DFT results

| Formula | Space group | Theory | E_form [eV per atom] |
|---|---|---|---|
| AlFe5B2 | I4/mcm | r²SCAN | -0.2 |